Calculated properties

According to MACE-MPA-0 (machine-learned potential), a neutral vacancy on the nitrogen sublattice (site 7 of 8) in ScIn6GaN8 [Pm] (32-atom supercell, elemental reference states) has an E_f of 2.2 eV.
According to HSE06 hybrid DFT, a neutral Ti-on-Al antisite (next to 4 Al, 4 Nb and 4 Ti) in Ti2NbRuAl4 [Pmmm] (32-atom cell, from the pure elements) (remark: doubtful: it includes the strain energy of another functional's geometry) has an E_f of 0.7 eV.